Simulation summary

r²SCAN+SOC run on Ta-W-Ru compound Ta3W2Ru (P4/mmm) (remark: doubtful: it includes the strain energy of another functional's geometry) finished: E_f = -0.26 eV per atom